strontium peroxide (SrO2) [C2/c, monoclinic] | r2SCAN | hole effective mass at 29° from the a axis: 1.7 mₑ | hole mass along the b-axis: 8.8 mₑ | m* of holes at 29° from the normal to (001): 8.9 mₑ
Sr2USe4 [Pbam, orthorhombic] | r2SCAN+rVV10 | magnetization M: 0.00 μB/atom
Cs3AuSe2 [R-3c, rhombohedral] | HSE06 | calculated direct gap Eg^dir: 2.86 eV | calculated Eg^SOC: 2.73 eV | calculated direct band gap with SOC: 2.73 eV
Mg2Ti3O8 [C2/m, monoclinic] | r2SCAN | pressure derivative of the band gap: -0.5 meV/GPa | calculated bandgap volume deformation potential αV: 0.08 eV | calculated dE_g^dir/d ln V: -0.28 eV | modulus of hydrostatic compression: 154 GPa
BiPt2Te2 [P63/mmc, hexagonal] | r2SCAN+rVV10 | DOS at EF with SOC: 0.46 per eV per atom
Mn3Cr2Nb(PO4)6 [P1] | r2SCAN+U | stiffness coefficient c24: -12.6 GPa | stiffness coefficient c25: -8.7 GPa | stiffness coefficient c26: -18.5 GPa | stiffness coefficient c34: -3.9 GPa | stiffness coefficient c35: -11.6 GPa | stiffness coefficient c36: -15.6 GPa
Sc4FeAl [C2/c, monoclinic] | r2SCAN | density of states at the Fermi level: 0.87 per eV per atom
Ca2PuZrN4 [P2/m, monoclinic] | HSE06 | calculated bandgap energy: 1.47 eV
LiDyO2 [P21/c, monoclinic] | r2SCAN | heat of formation: -3.18 eV atom⁻¹
MgCo4(P2O7)4 [P1] | r2SCAN+U | principal component of the electric field gradient at the magnesium site: 1.05 ×10²¹ V/m² | η of the EFG at Mg: 0.86 | unsigned quadrupole coupling constant (QCC) of Mg: 5.07 MHz | highest-frequency Mg NQR line: 1.37 MHz
YHgTc2O8 [P-3m1, trigonal] | HSE06 | calculated band gap in one spin channel: 2.02 eV
Cs2KScBr6 [Fm-3m, cubic] | r2SCAN+rVV10 | average Bader charge of Cs: 0.88 e | average Bader charge of K: 0.82 e | average Bader charge of Sc: 1.93 e | average Bader charge of Br: -0.75 e
MgRuO4 [P2/c, monoclinic] | r2SCAN | maximum spin moment within an atomic sphere: 0.82 μB
WNi4Ru [Cmmm, orthorhombic] | r2SCAN | W 5d orbital occupancy per atom: 4.9 | tungsten 5d band centre (filled states only, Fermi level at zero): -3.81 eV | Ni 3d orbital occupancy per atom: 8.8 | nickel 3d band centre (filled states only, Fermi level at zero): -2.11 eV | Ru 4d orbital occupancy per atom: 7.4 | ruthenium 4d band centre (filled states only, Fermi level at zero): -3.45 eV
PbMn2F8 [I-42m] | r2SCAN+U | average Bader charge of Pb: 1.71 e | average Bader charge of Mn: 2.05 e | average Bader charge of F: -0.73 e
Hf2ZrBi [P4/mmm, tetragonal] | r2SCAN | shortest Hf–Bi bond length: 3.11 angstrom | shortest Hf–Zr bond length: 3.11 angstrom
LaPuBr5 [P21/m, monoclinic] | r2SCAN+rVV10 | valence-band effective DOS at 300 K: 3.9e+20 cm^-3 | energy separation to the next valence band of the same spin: 0.00 eV
Sc8NSe3S3 [R-3m, rhombohedral] | r2SCAN | shortest Sc–N bond length: 2.27 angstrom | shortest Sc–S bond length: 2.51 angstrom | shortest Sc–Se bond length: 2.71 angstrom
CoIr3 [Pmmm, orthorhombic] | r2SCAN | Ir–Ir nearest-neighbor distance: 2.61 angstrom | shortest Co–Ir bond length: 2.65 angstrom
Ca2Pd3As5 [Ibam] | r2SCAN | real part of the dielectric function at 633 nm: -2.3 | imaginary part of the dielectric constant at a wavelength of 633 nm: 15
GdBiO4 [P21/c, monoclinic] | r2SCAN | electron mass 8° off the [101] direction: 0.43 mₑ | effective electron mass in the b direction: 0.45 mₑ | electron mass 8° off the [10−1] direction: 0.53 mₑ
MgIr2O6 [P321, trigonal] | r2SCAN | average volume of magnesium atoms by Bader partitioning: 4.2 Å³ | average volume of iridium atoms by Bader partitioning: 11.4 Å³ | average volume of oxygen atoms by Bader partitioning: 10.8 Å³
BiCdI [P21/m] | r2SCAN shifted to the HSE06 gap + SOC | refractive index in the long-wavelength limit: 3.37 | ε∞: 11.4 | index of refraction at 589 nm: 3.54 | long-wavelength Δn: 0.828 | Δn at 589 nm: 1.381 | photon energy at which the direct absorption coefficient reaches 1 μm⁻¹: 0.87 eV
Cu2MgInS4 [I-42m, tetragonal] | HSE06 | calculated bandgap energy: 0.00 eV